## hexagonal La2O3 (P-3m1), Al on La's site next to interstitial H, charge 0, spin 1/2, about C1 symmetry, nucleus: La with 7 O at 2.41 to 2.99 Å, 3.8 Å from the atom with the most spin
HSE06 results
remark: this charge is never the stable one; the cell is far too small for this state
atomic spin population (Voronoi partitioning): 0.122 electrons
net s-electron spin within the atom's projector augmented-wave sphere: 0.001 electrons
net p-electron spin within the atom's projector augmented-wave sphere: 0.005 electrons
atomic d spin population ρd (PAW sphere): 0.046 electrons
f-projected spin magnetization within the atom's PAW sphere: 0.010 electrons

## ordered AlSb₀.₅As₀.₅ (P4̄m2, #115), Bi_Sb center, alloy with an ordered atomic arrangement
r²SCAN+rVV10 with HSE06 band edges results
only stable charge state: 0.00 e

## O_i in amorphous InGaZnO₄ with a low mass density of 5.53 g/cm³, site whose q = 0 relaxed structure is a peroxide, cation distances 1.96 Å (Zn) and 2.13 Å (In) for one O, 2.18, 2.24 and 2.33 Å (all In) for the other
HISS results
remark: a learned potential made the glass; not checked against measurements, and a related check on crystals missed; a single hole may be bound too weakly; one site in one model; includes a lasting rearrangement of the glass
Ec − ε(−1/0): 0.82 eV
Ec − ε(−2/−1): 1.73 eV
ε(−1/0) − Ev: 2.62 eV
ε(−2/−1) − Ev: 1.71 eV

## rocksalt CaO with 8 Ca replaced by Ba in a supercell of 16 formula units, space group P1, single quasi-random configuration, relaxed stress-free cell
r²SCAN+rVV10 results
remark: not checked against measurements
VBM O fraction: 0.87
VBM Ba fraction: 0.12
Ba contribution to the conduction band minimum: 0.52
Ca contribution to the conduction band minimum: 0.38
O contribution to the conduction band minimum: 0.10

## additional Cl atom in a-Ru₇₀Ta₃₀, mean of per-cell values, not corrected for tunneling
RPBE + harmonic transition-state theory on rescaled r²SCAN geometries and vibrations results
remark: not checked against measurements; a most stable site has a host atom moved to another place, and a lower one may have been missed; an unconverged hop may be higher; for H in metallic glasses such barriers are mostly above the measured ones; a learned potential made the glass; may be off by several orders of magnitude
log₁₀[D(25 °C)/(m²/s)]: -38.1
log₁₀[D(100 °C)/(m²/s)]: -31.8
log₁₀[D(400 °C)/(m²/s)]: -20.8

## the reaction Al(CH3CH(CH2)CH3)I2* → AlI2* + CH3CH(CH2)CH3* on Al/Cu-terminated θ-CuAl2(101)
rev-vdW-DF2 results
Al–C distance in the transition state, breaking bond: 2.12 Å
ν‡ (magnitude of the imaginary frequency, fixed slab): 84 1/cm
Bader charge on the adsorbate in the transition state (net): -0.18 e
zero-point vibrational energy correction to the forward reaction barrier: -0.03 eV

## O-site Cl in amorphous Ga-Zn mixed oxide ([Ga]:[Zn] = 1:2), EF at CBM, vs. ½Cl₂ and ½O₂, original O-site coordination: 1 Ga (1.85 Å) + 3 Zn (2.01, 2.01, 2.10 Å)
DD-PBE0 results
remark: a learned potential made the glass; not checked against measurements; one site in one model; may include the glass's own relaxation; includes a lasting rearrangement of the glass
formation energy at charge +1: 2.47 eV

## bare (010) facet of the β polymorph of Ga₂O₃, ordered monolayer of the sulfonic acid C4H10O3S (R-SO3H → RSO3* + H*, R = butyl, H* on a surface anion), packing density 4.37 molecules/nm², 3 per supercell
r²SCAN+rVV10 on rev-vdW-DF2 geometries results
remark: this kind of calculation missed its lab check; such changes were mostly too negative
work function change upon coating (vacuum level shift, no band bending): -1.11 eV

## tetragonal rutile tin dioxide, N_O–N_O center, charge +1, spin 1/2, about C1 symmetry, nucleus: O with 3 Sn at 2.04 to 2.10 Å, 2.68 Å from the atom with the most spin
r²SCAN on HSE06 geometries results
remark: this charge is never the stable one; in a test radical the isotropic part was over 25% off the all-electron value
a_iso(¹⁷O): 0.94 MHz
¹⁷O anisotropic HFCC A_aniso (A∥ = A_iso + 2A_aniso): -7.74 MHz

## β-silicon nitride (P6₃/m, #176), C_Si–C_Si center, total spin moment of 1 μB in the +1 charge state and 0 μB in the 0 charge state, with a metastable structure in the 0 charge state
HSE06 results
remark: the pair isn't bound at some charges; such energies were too low in their lab check
vertical emission energy for recombination of a conduction band electron with the defect in charge state +1: 3.32 eV
vertical excitation energy from the defect level to the CBM, initial charge state 0: 5.30 eV
classical (Franck-Condon) emission energy for radiative hole capture at charge 0: 0.47 eV
vertical optical ionization energy, hole to the valence band, initial charge state +1: 2.45 eV

## interstitial O near the interface of SiO2 on GaN(1-100), 0.7 Å into the amorphous SiO2 from interface 1, bonded to 2 Ga + 1 Si at charge +2, bonded to 1 Ga + 1 Si at charge -2
HSE06 results
remark: one site in one model; includes a wider rearrangement of the stack; the defect moves or rebonds away from this site; this method missed its lab check
effective correlation energy U (negative for negative-U behavior), charge state +1: 0.04 eV
effective correlation energy U (negative for negative-U behavior), charge state 0: 2.09 eV

## bare 2×2 adatom–rest-atom reconstructed (111) face of Si, C atom (bonded to 3 H and O) of intact adsorbed MeOH, surface coverage 0.65 nm⁻²
HSE06 ΔSCF on r²SCAN+rVV10 geometries results
remark: the real surface's full reconstruction is left out; less sure, as electrons probably drifted into a level that the hole pulls down
BE(C 1s) relative to E_vac of the surface prior to adsorption (single-line experimental calibration): 292.63 eV